Simulation summary

alpha-BeO, As substitutional on O (As_{O}); r²SCAN; distance from the As atom to its nearest neighbour, Be (charge +1): 2.02 Å; displacement of the As atom from the lattice site (charge +1): 0.07 Å; distance from the As atom to its nearest neighbour, Be (charge 0): 1.97 Å; displacement of the As atom from the lattice site (charge 0): 0.08 Å; distance from the As atom to its nearest neighbour, Be (charge -1): 1.95 Å; displacement of the As atom from the lattice site (charge -1): 0.01 Å